Computed values

ordered Sr0.5Ca0.5SO4 in R-3, No. 148, uniaxially strained by +0.8% along [0001] by LAK -> conduction-band effective mass 0.48 m_0
TaCo2Al5 in I4/mmm, No. 139 by DFT (r2SCAN) -> atomic volume 13.5 Å3/atom
hexagonal Cr2N, uniaxially strained by -0.8% along [0001] by DFT (r2SCAN) -> lattice constant a 4.778 Å, c-axis length 4.348 Å, ρ_calc 6.840 g cm⁻³, mean nearest-neighbour (NN) spacing 1.914 Å, smallest first-neighbour distance of chromium 1.907 Å, distance from Cr to its farthest first-shell neighbor 1.935 Å; vs lab value: unstrained Cr2N (hexagonal, P-31m): a = 4.806, c = 4.479 Å, density 6.51 g/cm³ (theoretical density)
Mg3GaN3 in P63/mmc by DFT-PBEsol -> bulk modulus B 97 GPa
RbMgCuTe2 in I-4m2, No. 119, +3% [110] uniaxial strain, lateral dimensions fixed by DFT (r2SCAN) -> conduction-band effective mass 0.20 m_0
MgZn5S6 in C222, on the lattice of MgCd5S6 by DFT-PBEsol -> bulk modulus B 25 GPa
SiClF3 in Cmc21, No. 36, pressurized to 4 GPa by HSE06+D3 -> atomic volume 15.0 Å3/atom
BaCaHgP2 in Cmc21 by PET-OMat-S (machine-learned potential) -> bulk modulus B 45 GPa
Fe3Ni in Cmmm by DFT (LDA) -> computed Eg 0.00 eV
Sr4Te3S in Pm-3m, +1% uniaxial strain along [001] by DFT-PBEsol -> ρ_calc 4.632 g cm⁻³, mean nearest-neighbour (NN) spacing 3.237 Å, smallest first-neighbour distance of tellurium 3.237 Å, distance from Te to its farthest first-shell neighbor 3.273 Å, strain averaged over the two transverse directions -0.110 %
CaFeNiSi2 in F222, No. 22 by SevenNet-0 (machine-learned potential) -> formation energy -0.59 eV/atom
WC-type RuB, uniaxially strained by -1.6% along [11-20] by hybrid DFT (HSE06) -> computed Eg 0.00 eV
Au2InGa4 in C2/m, No. 12 by DFT-PBEsol -> density of states within about 0.2 eV of the Fermi energy 0.332 states/eV per atom
Co4Ag in R-3m, No. 166 by DFT (r2SCAN) -> density of states within about 0.2 eV of the Fermi energy 0.675 states/eV per atom, spin polarization near the Fermi level -62.06 %, largest on-site spin moment 1.974 Bohr magnetons
In7BiO12 in P1, No. 1, lattice parameters set to BiSb7O12 values by DD-RSH-CAM -> computed Eg 2.44 eV
LuRu2BP in Cmcm, No. 63 by DFT (r2SCAN) -> Debye characteristic temperature from elastic data 378.4 K
AlB2P2Sb in P3m1, No. 156 by PET-OMAD-S (machine-learned potential) -> atomic volume 16.5 Å3/atom
SnPbGe4Si10 in Amm2, No. 38, under biaxial strain of +1.5% in the (010) plane by r²SCANh -> computed Eg 0.93 eV
MgMnCl6 in P312 by hybrid DFT (HSE06) -> conduction-band effective mass 1.13 m_0
Ru2FeAl in Fm-3m, -1.6% biaxial strain in the (110) plane by DFT-PBEsol (remark: not the ground state) -> orbital magnetic moment of the most magnetic element 0.074 Bohr magnetons, strain-induced change in total energy 10.57 meV/atom, direction-averaged in-plane stress σip (positive for tension) -8.336 GPa
HfTaGe in I4/mmm, No. 139 by HSE12s -> density of states within about 0.2 eV of the Fermi energy 0.331 states/eV per atom, GH 82.85 GPa, Hill-averaged Young's modulus 213.9 GPa, elastic stiffness c11 224.8 GPa, elastic stiffness c12 173.9 GPa, elastic stiffness c13 101.8 GPa
Zn4SSe3 in P3m1 by HSE03 -> computed Eg 2.40 eV
In4NSb3 in I-42m, No. 121 by AM05 -> atomic volume 29.2 Å3/atom
Sn4Te5S in C2/m by PET-MAD-S 1.6 (machine-learned potential) (remark: doubtful: it relaxed to a cell whose proportions differ from the given one's by over 8%) -> bulk modulus B 28 GPa